Computed values

When BaYCuCoO5 (P4mm) is calculated with hybrid DFT (HSE06), the electronic permittivity is 5.05, the refractive index is 2.25, the birefringence is 0.130, the reflectance below the gap is 0.148 and the electronic polarisability is 15.6 Å³ per formula unit.

We ran r2SCAN and r2SCAN+rVV10 on Ba5As4 (Cmce) and found that its electronic permittivity is 8.88, its ionic permittivity is 11.9, its refractive index is 2.98, its birefringence is 0.053, its reflectance below the gap is 0.247 and its electronic polarisability is 53.6 Å³ per formula unit.

When luzonite-type InGa3P4 (P-43m) is calculated with DFT (r2SCAN), the electronic permittivity is 9.54, the ionic permittivity is 2.35, the refractive index is 3.09, the birefringence is 0.000, the reflectance below the gap is 0.261 and the electronic polarisability is 30.5 Å³ per formula unit.

When K3PdH5 (P4/mbm) is calculated with DFT (r2SCAN), the electronic permittivity is 3.00, the ionic permittivity is 5.14, the refractive index is 1.73, the birefringence is 0.039, the reflectance below the gap is 0.072 and the electronic polarisability is 14.9 Å³ per formula unit.